First-principles data

formula & functional & remark & result \\
\hline
gas-phase reaction PCl2 → PCl + Cl & a collision-limit estimate on ωB97M(2)//PBE0-D3(BJ) & not checked against measurements & log10(k∞,max/s⁻¹) at 200 °C -19.4; log10(k∞,max/s⁻¹) at 300 °C -13.3; log10(k∞,max/s⁻¹) at 400 °C -9.0 \\
gas-phase reaction Se(nPr)2 → Se(nPr) + nPr & a collision-limit estimate on ωB97M-V//PBE0-D3(BJ) & not checked against measurements & log10(k∞,max/s⁻¹) at 200 °C -8.6; log10(k∞,max/s⁻¹) at 300 °C -3.5; log10(k∞,max/s⁻¹) at 400 °C 0.1 \\
gas-phase reaction Ge(NEtMe)2 → Ge(NEtMe) + NEtMe & a collision-limit estimate on CCSD(T)//PBE0-D3(BJ) & not checked against measurements & log10(k∞,max/s⁻¹) at 200 °C -11.0; log10(k∞,max/s⁻¹) at 300 °C -5.5; log10(k∞,max/s⁻¹) at 400 °C -1.6 \\
gas-phase reaction FeCpH(CO)2 → FeCpH(CO) + CO & a collision-limit estimate on r2SCAN-D4//PBE0-D3(BJ) & not checked against measurements & log10(k∞,max/s⁻¹) at 200 °C -5.2; log10(k∞,max/s⁻¹) at 300 °C -0.9; log10(k∞,max/s⁻¹) at 400 °C 2.1 \\
gas-phase reaction BH2(OEt) → BH2 + OEt & a collision-limit estimate on CCSD(T)//PBE0-D3(BJ) & not checked against measurements & log10(k∞,max/s⁻¹) at 200 °C -45.9; log10(k∞,max/s⁻¹) at 300 °C -34.5; log10(k∞,max/s⁻¹) at 400 °C -26.5 \\
gas-phase reaction Si(SiCl3)(NMe2)3 → Si(NMe2)3 + SiCl3 & a collision-limit estimate on CCSD(T)//PBE0-D3(BJ) & not checked against measurements & log10(k∞,max/s⁻¹) at 200 °C -18.7; log10(k∞,max/s⁻¹) at 300 °C -11.9; log10(k∞,max/s⁻¹) at 400 °C -7.1 \\
gas-phase reaction [V(SH)4]2 → 2 V(SH)4 & a collision-limit estimate on ωB97M-V//PBE0-D3(BJ) & not checked against measurements; a ground state's spin is unsure & log10(k∞,max/s⁻¹) at 200 °C 11.9 \\
gas-phase reaction Ti(OMe)4(NMe3) → Ti(OMe)4 + NMe3 & a collision-limit estimate on CCSD(T)//PBE0-D3(BJ) & not checked against measurements & log10(k∞,max/s⁻¹) at 200 °C 11.1; log10(k∞,max/s⁻¹) at 300 °C 12.4 \\
the gas-phase reaction ZrCl3(NEt2) → ZrCl3 + NEt2 & a collision-limit estimate on PBE0-D3(BJ) & not checked against measurements & log10(k∞,max/s⁻¹) at 200 °C -21.1; log10(k∞,max/s⁻¹) at 300 °C -14.1; log10(k∞,max/s⁻¹) at 400 °C -9.2 \\
gas-phase reaction TePh2 → TePh + Ph & a collision-limit estimate on CCSD(T)//PBE0-D3(BJ) & not checked against measurements & log10(k∞,max/s⁻¹) at 200 °C -10.7; log10(k∞,max/s⁻¹) at 300 °C -5.5; log10(k∞,max/s⁻¹) at 400 °C -1.9 \\
gas-phase reaction MgCpMe → MgCp + Me & a collision-limit estimate on r2SCAN-D4//PBE0-D3(BJ) & not checked against measurements & log10(k∞,max/s⁻¹) at 200 °C -9.5; log10(k∞,max/s⁻¹) at 300 °C -4.7; log10(k∞,max/s⁻¹) at 400 °C -1.3 \\
gas-phase reaction SbMe2(SH) → SbMe2 + SH & a collision-limit estimate on ωB97M-V//PBE0-D3(BJ) & not checked against measurements & log10(k∞,max/s⁻¹) at 200 °C -12.2; log10(k∞,max/s⁻¹) at 300 °C -7.1; log10(k∞,max/s⁻¹) at 400 °C -3.5 \\